According to PBEsol ΔSCF on r2SCAN+rVV10 geometries, an O atom (in C10H14CuO4; bonded to C, and to 2 Mo of the surface; O-C 1.32 Å, O-surface Mo 2.17 to 2.22 Å) of the adsorbed product of the step Cu(acac)2 → Cu(acac)* + acac* on pristine molybdenum (110) substrate (coverage 0.89 per nm²) (remark: its lab check passed, but had no case like this; the product may have lower forms) has an EB(O 1s) (EF = 0, calibrated to one experimental line) of 532.34 eV. According to r2SCAN+rVV10, the reaction Ga-O + H2 → Ga-H + H-O of one molecule with one Ga-O bond in non-crystalline InGaZnO4 (at one 1.89 Å bond picked for a low transition state, with the attacked Ga bonded to 5 O, and the leaving O to 2 Ga and 1 Zn at angles of 96° and 149° to the bond, at the transition state) (remark: a learned potential made the glass; other bonds change too; reducing the cations instead may be far more favourable; the attacked bond doesn't fully break) has a ν_imag (rest of the glass frozen) of 445 cm^-1, a Ga···O separation of the attacked centre and the leaving atom of 1.92 Å, a separation between the Ga under attack and the incoming molecule's attacking H of 2.59 Å, an attacking hydrogen–transferred hydrogen separation of 0.88 Å and an internuclear distance r from the migrating H to the leaving-group O of 1.38 Å. According to rev-vdW-DF2, NH on Hf/N-terminated HfN(100) (remark: this method missed its lab check; the program warned about an electronic state) has a reaction energy of formation from gaseous NH3 and gaseous H2 of -0.12 eV. According to PBE0-D3(BJ)//ωB97X-D3(BJ), gaseous Ta(NH2) (name: amidotantalum) (remark: not checked against measurements) has an EA_v of 0.26 eV, an adiabatic EA of 0.29 eV and an anion vertical detachment energy of 0.36 eV. At the LDA level, polar orthorhombic (Pca21) HfO2 with Pb on 6.25% of the cation sites and compensating vacancies on 3.12% of the O sites (stress-free, one quasi-random Hf30Pb2O62 cell) (remark: not checked against measurements) shows a tr(ε∞)/3 of 5.33. According to RPBE on r2SCAN+rVV10 geometries, V single atom on defective free-standing 1H-MoS2 monolayer with a four-atom vacancy (1 Mo + 3 neighbouring S) cut from the upper side (remark: not checked against measurements; the top is a crossing of two electronic states; leaving the opening costs more) has an activation energy for passing through the sheet from above, starting from the landing site of 0.11 eV and a through-layer migration barrier for an atom landing on the lower face, relative to its landing site of 0.41 eV. According to PBEsol + defect scattering theory, the B_Al defect in nickel monoaluminide (No. 221) (remark: not checked against measurements; may not be converged with the cell's size) has a dilute-limit defect resistivity per at.% of 3.25 μΩ cm per at.%. At the r²SCAN level, the V_C[0] defect in AlTi2C (No. 194) (removed C referred to the pure element) (remark: not checked against measurements) shows an energy of formation of 3.38 eV. At the ωB97X-D3(BJ) level, gaseous AlMe2(CH2tBu) (name: dimethyl(neopentyl)aluminium) shows a length of the shortest bond between central Al and ligand C of 1.958 Å, a longest centre–ligand distance r_max(Al–C) of 1.963 Å, a minimum bond angle θ(C–Al–C) of 117 deg and a maximum C-Al-C angle of 126 deg. According to optB88-vdW//r2SCAN+rVV10, the reaction O-H* + Ru(tmm)(CO)3 → O-Ru(CO)3(tmm·H)* (Ru(tmm)(CO)3 = tricarbonyl(trimethylenemethane)ruthenium) at a full inhibitor layer of trimethoxy(propyl)silane (bound by Si(nPr)(OMe)3 + H* → SiC5H13O2* + CH4O; 2.5 per nm²), less one molecule per cell, on OH-terminated amorphous HfO2 (6.7 OH nm⁻²) (1.19 nm² cell) (remark: not checked against measurements; one patch of a glass that a learned potential made; other bonds change too) has a ΔEr for forming the adsorbed products from the non-interacting reactants of -1.06 eV. At the transition-state theory on rev-vdW-DF2//r2SCAN+rVV10 level, the reaction RuO4 → RuO3* + O* at a full inhibitor layer of thiophene (bound by thiophene → C4H3S* + ½ H2; 3.9 per nm²), less one molecule per cell, on bare TiN(100) surface (1.78 nm² cell, gas at 10 Pa) (remark: not checked against measurements; an unconfirmed saddle; its electronic state is in doubt; other bonds change too; with estimated vibrations) shows a log10 of the site-normalized net reaction rate in s⁻¹ at 150 °C, with competing channels neglected of 4.3, a log10 of the site-normalized net reaction rate in s⁻¹ at 250 °C, with competing channels neglected of 4.3 and a log10 of the site-normalized net reaction rate in s⁻¹ at 350 °C, with competing channels neglected of 4.2. At the GGA-PBEsol level, the band of the Si-C stretch of CH3 bonded to Si (mixed with the motion of the slab's own bonds; one mode per cell) at the reacting site after the step O-H* + SiMe3Cl → O-SiMe3* + HCl on amorphous SiO2 surface with 4.1 OH groups per nm² (1.5 nm² cell) (remark: one small patch, and a learned potential made the glass; the product may have lower forms) shows an average bond length for the stretching mode of 1.861 Å. According to r²SCAN, an In atom (with a share of the trapped electrons; neighbours O at 2.10, 2.23 and 2.26 Å; nearest metal Zn at 2.55 Å; 2.17 Å from the defect) at an O vacancy holding one H (charge -1; as H on metal; the missing O was bonded to 2 In, 1 Ga and 1 Zn; nearest metals Ga at 2.0 Å, In at 2.2 Å, In at 2.2 Å, Zn at 2.3 Å and In at 3.4 Å) in amorphous phase of In-Ga-Zn-O with 5:1:3 cation stoichiometry (remark: such values missed their lab check, which had only other elements; a learned potential made the glass; it may ionize in a larger cell; metals trap two of the electrons, and in HSE06 such forms are almost never as stable as charge +1) has an indium-115 quadrupolar coupling C_Q of -415 MHz and an electric-field-gradient (EFG) asymmetry η of 0.41. At the CCSD(T)//ωB97X-D3(BJ) level, the process RuF(g) + e⁻ → Ru⁺(g) + F(g) + 2e⁻ (remark: not checked against measurements; an atom's spin-orbit lowering may be too small) shows a minimum energy thermochemically required for the reaction at 0 K of 11.47 eV. According to rev-vdW-DF2, the dissociation of adsorbed IrHF5 into adsorbed IrF5 and H on the Al/Ir-terminated IrAl(110) surface has an Ir-H bond length in the transition state (breaking bond) of 2.19 Å, a modulus of the imaginary harmonic frequency of the transition structure on a rigid slab of 166 cm^-1, a Q_ads^TS (Bader, net) of -2.56 e and a ZPE(TS) − ZPE(reactant state) of -0.04 eV. According to RPBE//rev-vdW-DF2, Zn(C2H5)2F* dissociation into Zn(C2H5)F* and C2H5* on Ru(0001) (remark: the top lies below the separated reactants or products) has an activation barrier relative to the adsorbed reactant of -0.04 eV. According to ωB97M-V/C-PCM//B3LYP-D4, the SiH(OSiH3)2–OSiH3 + H3PO4 reaction in water (Si–O cleavage, cluster model of hydrogen silsesquioxane) (3 further explicit waters, etchant at 1 mol/L, associative path) (remark: this method missed its lab check; in ωB97M-V/SMD it lies below a neighboring minimum, so is no barrier from that side) has a Gibbs free energy ΔG at 25 °C of the second transition state, in which the Si–O bond breaks and H is transferred, referenced to infinitely separated reactants of 68.9 kJ/mol. At the HSE level, the Si_N defect in aluminum nitride (remark: a further charge may be stable; not checked against measurements) shows a most positive thermodynamically stable charge state of 5 e and a lowest stable charge state of -1 e. According to LDA on r2SCAN+rVV10 geometries, wurtzite SiC, 180° domain wall, (11-20) wall plane (the armchair inversion boundary, at -2% biaxial strain across the polar axis) (remark: not checked against measurements) has a domain wall energy of 626.3 mJ/m² and a DW migration barrier (whole wall, one step) of 626.6 mJ/m². At the HSE level, C on Al's site next to a vacancy of O in α-Al2O3 (R-3c) (charge 0, spin 1/2, about C1 symmetry, nucleus: Al with 6 O at 1.81 to 2.03 Å, 2.4 Å from the atom with the most spin) (remark: this charge is never the stable one; the isotropic part lacks core polarization) shows a smallest-magnitude principal value of the ²⁷Al hyperfine tensor of 17.8 MHz, an intermediate-magnitude principal component of A(²⁷Al) of 18.1 MHz and an aluminum-27 A-tensor principal value with the largest magnitude of 21.5 MHz. According to PBEsol ΔSCF on r2SCAN+rVV10 geometries, a C atom (in CO; bonded to O, and to Ir of the surface) of reacted COS (split into CO (on Ir) and S (on Ir)) on bare Ir(111) (coverage 0.98 per nm²) (remark: not checked against measurements; other products may be lower) has a C 1s BE shift (adsorbate-free surface WF added, ref. C bound to O and S in COS gas) of -3.44 eV. According to r2SCAN-D4//ωB97X-D3(BJ), the dissociative attachment process e + AsHBr2 → H + AsBr2⁻ in the gas phase (remark: not checked against measurements; a ground state's spin is unsure) has a minimum energy thermochemically required for the reaction at 0 K of 0.91 eV. According to HSE06 on r2SCAN+rVV10 geometries, layered hexagonal (held flat) AlN with Mg on 4.17% of the cation sites and Ti on 4.17% of the cation sites (stress-free, one quasi-random Al44Mg2Ti2N48 cell) (remark: not checked against measurements) has a valence band offset relative to the wurtzite phase (anion-aligned) of 1.05 eV and a conduction-band offset relative to the wurtzite phase, aligned at the anions of -0.25 eV. At the optB88-vdW//rev-vdW-DF2 level, the reaction SiHI3* → SiHI2* + I* on Si-terminated NbSi2(10-12) (remark: not checked against measurements; an adsorbate has partly split) shows a surface reaction energy ΔE, each adsorbate in its own cell of -0.66 eV. At the r2SCAN ΔSCF level, an O atom (neighbours Ga at 1.87 Å (which has 4 O), Ga at 2.01 Å (5 O), Ga at 2.09 Å (5 O), In at 2.34 Å (6 O); 2.43 Å from the defect) at interstitial H (charge -1; as H on metal; nearest metals Ga at 1.7 Å, In at 2.3 Å, Ga at 2.5 Å, In at 2.8 Å and In at 3.1 Å) in amorphous In-Ga mixed oxide with a molar In-to-Ga ratio of 1:5 (remark: not checked against measurements; a learned potential made the glass; usually not the lowest form at this charge; without the cell's charged background, about 0.2 eV higher per unit of positive charge) shows an O 1s binding energy relative to the average for oxygen in the defect-free film of -0.40 eV. At the scalar-relativistic r2SCAN level, a free pair of neutral scandium and antimony atoms (lowest electronic state found, relative to the separate atoms) (remark: not checked against measurements) shows a pair interaction energy at an interatomic distance of 2 Å of 0.857 eV, a pair interaction energy at an interatomic distance of 2.2 Å of -1.395 eV and a pair interaction energy at an interatomic distance of 2.4 Å of -2.144 eV. According to r2SCAN+rVV10, the reaction B-N + NH3 → B-NH2 + H-N of one molecule with one B-N bond in amorphous sp²-bonded BN (at the bond with the lowest transition state found) (remark: barely checked against measurements; the glass is a bond-switching model; probably about 0.2 eV too low, to judge by coupled cluster on molecules) has an Ea (from the molecule's lowest state next to the bond) of 0.23 eV. At the PBEsol on rescaled r2SCAN geometries (VASP) level, Na in an interstitial site at the coherent twin boundary with (111) twin plane in gallium arsenide (No. 216) (a rotation twin, charge +1, relative to its lowest site in the bulk on the polar fault's lower-energy side) (remark: not checked against measurements; uncertain by about 0.005 eV from the potential step across the fault) shows a site energy E_site for a position adjacent to 3 As and 3 Ga, offset 0.1 Å from the middle of the fault toward the anion-polar face of -0.418 eV. At the HISS level, Si dangling bond back-bonded to two Si and one O near the interface of the HfO2/SiO2/Si(001) stack (0.5 Å into the Si from interface 4, the lower (001) face of Si against SiO2, total charge +1, reaction: Si-F → bare Si + F in a nearby bond) (remark: one path at one site in one model; not checked against measurements) shows an ETS − EFS of 1.37 eV. According to r2SCAN with HSE06 band edges, the As_i defect in cubic scandium oxide (No. 206) (in the growth that favours it most, with chemical potentials relative to the elements of 0 eV for As) (remark: a lower state may be missing; an unsure finite-size correction; not checked against measurements) has a ΔEf(q = +5) with the Fermi energy at the VBM of -5.72 eV, a ΔEf(q = +4) with the Fermi energy at the VBM of -3.91 eV and a ΔEf(q = +3) with the Fermi energy at the VBM of -3.11 eV. At the r2SCAN-D4//ωB97X-D3(BJ) level, the gas-phase dissociative ionization e⁻ + MnBr(CO)3 → Mn(CO)3 + Br⁺ + 2 e⁻ (remark: not checked against measurements) shows a minimum energy thermochemically required for the reaction at 0 K of 15.61 eV. According to PBE0-D3(BJ)/SMD//B3LYP-D4, aqueous-phase scission of the germanium–silicon bond in Ge(SiH3)F2-SiH3 (a molecular model for SiGe) by the HF2⁻ ion (3 further explicit waters, etchant at 1 mol/L, associative path) (remark: this method missed its lab check) has a Gibbs free energy of association of the separated reactants into the reactant complex at 25 °C of 22.3 kJ/mol, a ΔG(separated reactants → TS1) for Ge-O formation with 2 H transfers at 25 °C of 56.7 kJ/mol, a free energy of intermediate 1 (adduct) at 25 °C with respect to the separated reactants of 37.3 kJ/mol, a Gibbs energy of the second transition state relative to the separated reactants (Ge-F forms, Ge-O breaks and H transfer, 25 °C) of 66.1 kJ/mol, a Gibbs energy ΔG of the 2nd intermediate (addition complex) relative to the infinitely separated reactants at 25 °C of 15.7 kJ/mol and a ΔG(25 °C) for separated reactants → TS3 (H transfer accompanying Ge–F formation) of 87.6 kJ/mol.